Computed values

With DFT-r2SCAN, we obtain for BiNi2LaSb [P4/nmm] a volume of 21.2 Å³/atom.

Calculations on tetragonal SnBaF4 with r2SCAN+rVV10 yield a volume of 16.7 Å³/atom.

With r2SCAN+rVV10, we obtain for Am2Cs5S4AtCl8 [Immm] a volume of 33.9 Å³/atom.

Calculations on In2Zn2Y [I4/mmm] with DFT-r2SCAN yield a volume of 21.1 Å³/atom.

Calculations on RhCd6O8 [Fm-3m] with DFT-r2SCAN yield a volume of 13.4 Å³/atom.

With DFT-r2SCAN, we obtain for TmNa2SbS4 [P2/m] a volume of 22.4 Å³/atom.

With r2SCAN+rVV10, we obtain for CrMn3S8 [R-3m] a volume of 18.3 Å³/atom.

With DFT-r2SCAN, we obtain for GaZnCa3 [Cmcm] a volume of 27.8 Å³/atom.